non-crystalline SiO2 with 4.1 surface OH groups per square nanometer, reaction CoCp(CO)2 → Co(C5H5)(CO)* + CO (CoCp(CO)2 = dicarbonyl(cyclopentadienyl)cobalt) at a full inhibitor layer of bis(dimethylamino)dimethylsilane (bound by SiMe2(NMe2)2 + H* → SiC4H12N* + C2H7N; 2.1 per nm²), lateral cell area: 1.45 nm² by rev-vdW-DF2//r²SCAN+rVV10 (remark: not checked against measurements; one patch of a glass that a learned potential made; the slab has a lower form) → ΔE, separated reactants → adsorbed products 1.66 eV, overall reaction energy, separated reactants to separated products 1.80 eV
TiN(100) (clean surface), reaction [C4H9S]* + InMe3 → Me* + [C4H9S]InMe2 (InMe3 = trimethylindium) at a full inhibitor layer of butanethiol (bound by BuSH → C4H9S* + ½ H2; 5.6 per nm²), lateral cell area: 1.78 nm² by r²SCAN+rVV10 (remark: not checked against measurements; other bonds change too; the reference layer relaxed to a lower form) → overall reaction energy, separated reactants to separated products 1.13 eV
clean Cu(111) surface, reaction Mo(C6H6)2 → Mo(C6H6)* + C6H6*, lateral cell area: 0.88 nm² by r²SCAN+rVV10 (remark: not checked against measurements; a structure isn't fully relaxed) → ΔE, separated reactants → adsorbed products -1.03 eV
amorphous MoO3 with 4.1 OH per nm² (a model of molybdenum's native oxide), carrying the product of Ru(dmbd)(CO)3 → Ru(dmbd)(CO)2* + CO, reaction Ru(dmbd)(CO)2* + H2 → Ru(dmbd)(CO)2(H2) (which leaves the surface), lateral cell area: 1.46 nm² by rev-vdW-DF2//r²SCAN+rVV10 (remark: not checked against measurements; one patch of a glass that a learned potential made; the precursor's own reaction is doubtful) → overall reaction energy, separated reactants to separated products 1.24 eV
amine-functionalized monoclinic HfO2(001) bearing 3.8 bridging NH2 and 3.8 bridging OH groups per square nanometer, reaction O-H* + Ru(EtCp)2 → O-Ru(EtCp)* + EtCpH (Ru(EtCp)2 = bis(ethylcyclopentadienyl)ruthenium), lateral cell area: 1.06 nm² by optB88-vdW//r²SCAN+rVV10 (remark: not checked against measurements; the slab has a lower form) → ΔE, separated reactants → adsorbed products 0.26 eV, overall reaction energy, separated reactants to separated products 1.25 eV, energy required to desorb the gaseous product 0.99 eV
hydrogen-passivated Si0.5Ge0.5(100)-(2×1) surface with a single H on every dimer atom, reaction Ge-H* + Hf(NEtMe)4 → Ge-Hf(NEtMe)3* + HNEtMe (Hf(NEtMe)4 = tetrakis(ethylmethylamido)hafnium), lateral cell area: 1.22 nm² by rev-vdW-DF2//r²SCAN+rVV10 (remark: not checked against measurements; one random arrangement of the alloy) → ΔE, separated reactants → adsorbed products -0.97 eV, overall reaction energy, separated reactants to separated products -0.45 eV, energy required to desorb the gaseous product 0.52 eV
(2×1)-O/W(110) with 1/2 ML of O at 3-fold sites, reaction [C4H9S]* + MoCl5 → Cl* + [C4H9S]MoCl4 at a full inhibitor layer of butanethiol (bound by BuSH → C4H9S* + ½ H2; 5.3 per nm²), lateral cell area: 1.70 nm² by optB88-vdW//r²SCAN+rVV10 (remark: not checked against measurements) → ΔE, separated reactants → adsorbed products -1.42 eV, overall reaction energy, separated reactants to separated products 0.18 eV
clean Ru(0001) surface, reaction RuO4 → RuO3* + O* at a full inhibitor layer of benzenethiol (bound by PhSH → C6H5S* + ½ H2; 1.9 per nm²), less one molecule per cell,, lateral cell area: 1.57 nm² by optB88-vdW//r²SCAN+rVV10 (remark: not checked against measurements; its electronic state is in doubt) → ΔE, separated reactants → adsorbed products -4.84 eV
a-Si3N4 with 4.3 F/nm² and 4.3 NH/nm², reaction Mo(PhEt)2 → Mo(PhEt)* + PhEt (Mo(PhEt)2 = bis(ethylbenzene)molybdenum), lateral cell area: 1.16 nm² by optB88-vdW//r²SCAN+rVV10 (remark: not checked against measurements; a structure isn't fully relaxed; its edge-sharing tetrahedra may be unusually reactive; one patch of a glass that a learned potential made; the slab has a lower form) → overall reaction energy, separated reactants to separated products 0.94 eV
Si(100)-(2×1), with one H on each dimer atom, carrying the product of Mo(PhEt)2 → Mo(PhEt)* + PhEt (with further changes of bonds), reaction MoH2(PhEt)* + H2 → MoH2(H2)* + PhEt, lateral cell area: 1.18 nm² by r²SCAN+rVV10 (remark: not checked against measurements; the precursor's own reaction is doubtful) → reaction energy between isolated reactants and isolated products, surface annealed 2.42 eV
w-CoO(0001) with a bridging OH density of 5.7 × 10¹⁴ cm⁻² (Co native oxide model), reaction O-H* + MoO2Cl2 → O-MoO2Cl* + HCl at a full inhibitor layer of butylphosphonic acid (bound by BuPO3H2 → PC4H10O3* + H*; 2.8 per nm²), lateral cell area: 1.40 nm² by r²SCAN+rVV10 (remark: not checked against measurements; other bonds change too) → ΔE, separated reactants → adsorbed products -0.57 eV, overall reaction energy, separated reactants to separated products -0.08 eV
disordered RuO2 layer on Ru(0001), with 3.8 OH per nm² (a model of ruthenium's native oxide), reaction RuCp2 → Ru(C5H5)* + C5H5* (RuCp2 = bis(cyclopentadienyl)ruthenium), lateral cell area: 1.57 nm² by r²SCAN+rVV10 (remark: not checked against measurements; one patch of a glass that a learned potential made) → energy of the adsorbed products relative to the separated reactants, with surface annealing -0.86 eV